Simulation summary

At the r2SCAN level, La3ScS [Pm-3m] shows a calculated band gap of 0.00 eV.